First-principles data

With GGA-PBEsol, we obtain for the band of the Hf-N stretch of NH bonded to Al and Hf (one mode per cell) at the reacting site after the step N-H* + N-Hf(NH2)3* → (N)2Hf(NH2)2* + NH3 (earlier: HfCl4 binds at N-H and loses Cl as HCl, then NH3 replaces the grafted group's Cl with NH2, releasing HCl (three times)) on AlN(10-10) fully covered with Al–NH2 and N–H groups (one adsorbate per top-layer Al or N) (lateral cell size 0.9 nm²) (remark: the product may have lower forms) a mean length of the stretching bonds of 2.051 Å.
Calculations on molybdenum substituted for nickel at the (101) twin boundary in MnP-structured NiSi (solute on the Ni site 1.8 Å away from the interface plane, boundary area of 1.01 nm² per solute atom) with r2SCAN meta-GGA (remark: not checked against measurements) yield a segregation energy from a substitutional site in bulk NiSi (negative if bound) of -0.21 eV.
With HSE06 hybrid DFT, we obtain for the bismuth–nitrogen complex (Bi_Si–N_i) in Si (silicon) (energetically preferred configuration in each charge state) a lowest principal value of the elastic dipole (positive if it expands the crystal) (charge +2, Fermi level at the valence band top) of 2.1 eV, a middle principal value of the elastic dipole (positive if it expands the crystal) (charge +2, Fermi level at the valence band top) of 15.5 eV and a highest principal value of the elastic dipole (positive if it expands the crystal) (charge +2, Fermi level at the valence band top) of 23.3 eV.
Calculations on the silicon–zinc complex (Si_Ga–Zn_Ga) in β-gallia (charge +1, spin 1/2, on the Ga site with 4 O at a mean 1.84 Å and the Ga site with 4 O at a mean 1.84 Å, about C1 symmetry, nucleus: Ga with 6 O at 1.93 to 2.07 Å, 2.03 Å from the atom with the most spin) with HSE06 hybrid DFT (remark: the isotropic part lacks core polarization) yield a principal ⁶⁹Ga hyperfine value (smallest in size) of -48.6 MHz, a principal ⁶⁹Ga hyperfine value (middle in size) of -48.9 MHz and a principal ⁶⁹Ga hyperfine value (largest in size) of -49.3 MHz.
Calculations on the gas-phase protolysis Ru(Me-amd)2(CO)2 + (CH3)3CNH2 → Ru((CH3)3CNH)(Me-amd)(CO)2 + HMe-amd (HMe-amd: N,N'-dimethylacetamidine, Me-amd: N,N'-dimethylacetamidinate) with r2SCAN-D4//ωB97X-D3(BJ) (remark: the same calculation in ωB97M-V missed its lab check on activation energies; the saddle lies below the separated products) yield an activation enthalpy at 298 K (from separated reactants, singlet path) of -32.6 kJ/mol.
With B2GP-PLYP-D3(BJ)//ωB97X-D3(BJ), we obtain for the gas-phase dissociation Y(NH2)(OEt)2 → Y(NH2)(OEt) + OEt (remark: not checked against measurements; a structure keeps a stray imaginary mode) a bond dissociation energy at 0 K of 4.82 eV.
Calculations on the P6₃mc phase of ZnO with 1.39% of its oxygen atoms replaced by iodine (5.9×10²⁰ cm⁻³) (neutral dopants in a periodic supercell, undoped r2SCAN lattice parameters, without SOC) with TASK on r2SCAN geometries (remark: the same calculation in HSE06 missed its lab check) yield a computed change in the band gap (undoped host with as many electrons in jellium) of -0.029 eV, a rise of the absorption edge (undoped host with as many electrons in jellium) of 0.857 eV, an optical effective mass (undoped host with as many electrons in jellium) of 0.397 m_e and a unscreened plasma energy (undoped host with as many electrons in jellium) of 1.43 eV.
With DFT-LDA, we obtain for anion-doped polar o-HfO2 with 3.12% of the anion sites occupied by N and 1.56% of the O sites vacant as charge compensation ((111) film, 0% biaxial, Hf32O61N2 cell, uniform switching via Pbcm (O across cation planes)) (remark: not checked against measurements) a switching barrier of 181.6 meV per formula unit, an energy of the reversed state relative to the start, with the dopants left in place of 20.8 meV per formula unit and a spontaneous polarization (half the charge switched along c) of 67.1 μC/cm².
Calculations on the reaction Hf-N + HCl → Hf-Cl + H-N of one molecule with one Hf-N bond in amorphous Hf2Si2O5N2 (at one 2.12 Å bond picked for a low transition state, with the attacked Hf bonded to 3 O and 2 N, and the leaving N to 1 Si and 2 Hf at angles of 99° and 135° to the bond) with r2SCAN+rVV10 (remark: this method missed its lab check on reaction energies; a learned potential made the glass; the search is unsure in glasses with a metal; the attacked bond doesn't fully break) yield a reaction energy (from the free gas and the empty glass, negative if favourable) of -0.07 eV.
Calculations on NO overlayer on Ir(100) (simulation cell of 1.19 nm² in the surface plane) with r2SCAN+rVV10//rev-vdW-DF2 yield a mean adsorption energy per adsorbate (negative if bound) (0.8 per nm²) of -2.65 eV, a mean adsorption energy per adsorbate (negative if bound) (3.4 per nm²) of -2.69 eV, a mean adsorption energy per adsorbate (negative if bound) (5.0 per nm²) of -2.65 eV, a mean adsorption energy per adsorbate (negative if bound) (6.7 per nm²) of -2.63 eV, a mean adsorption energy per adsorbate (negative if bound) (8.4 per nm²) of -2.59 eV and a mean adsorption energy per adsorbate (negative if bound) (10.1 per nm²) of -2.56 eV.
With r2SCAN meta-GGA, we obtain for an As dangling bond (backed by two Ga and one As) near the interface of Al2O3 on As-terminated GaAs(001) (1.6 Å into the GaAs from interface 2, the lower As-terminated (001) face of GaAs against Al2O3, total charge 0, reaction: among the atoms of As-H + HF, a step that breaks As-H, As-H, Ga-As and Al-F and forms As-As, As-H, Ga-H, Al-F, O-Al and Al-F) (remark: one path at one site in one model; an end point may not be fully relaxed; the path dips below its start; not checked against measurements) an energy of the initial state relative to the neutral passivated site alone and HF in the gas of -1.80 eV.
Calculations on SiMe3(NHSiMe3) adsorbed on bare β-Si3N4(0001) (non-dissociative adsorption, θ = 0.67 nm⁻²) with HSE06-D3//r2SCAN+rVV10 (remark: not checked against measurements; the surface is metastable, as it has a lower form; at best metastable, as a reacted form is lower in r2SCAN+rVV10) yield an adsorption energy (negative if bound) of -2.41 eV.